DFT results

| Compound | Space group | Functional | Result |
|---|---|---|---|
| Mg₂Zn₃Ga | Cm | r2SCAN | formation energy from the elements -0.12 eV per atom |
| V₃Zn₃C | Fd3̄m | r2SCAN | avg. Bader vol. (V) 10.5 Å^3; avg. Bader vol. (Zn) 14.0 Å^3; avg. Bader vol. (C) 11.5 Å^3 |